{"formula": "OH-terminated amorphous SiO2 (4.1 OH nm⁻²)", "case": "inhibitor layer of pinacolborane (bound by HBpin + H* → BC6H12O2* + H2), lateral cell area 1.45 nm², 0.7 molecules per square nanometre", "xc": "r²SCAN+rVV10", "remark": "one patch of a glass that a learned potential made; sensitive to the site; the slab has a lower form; this layer may not form", "highest occupied level of the slab (relative to vacuum) [eV]": -7.28, "lowest unoccupied level of the slab (relative to vacuum) [eV]": -1.76}
{"formula": "Si0.5Ge0.5(100)(2×1) with one H on each dimer atom and 0.8 HCl per nm² adsorbed onto it", "case": "A = 1.23 nm² per surface cell", "xc": "r²SCAN+rVV10", "remark": "a rebuilt layer, which a real surface needn't reach; one random arrangement of the alloy; this method missed its lab check on level shifts", "highest occupied level of the slab (relative to vacuum) [eV]": -5.25, "lowest unoccupied level of the slab (relative to vacuum) [eV]": -3.75}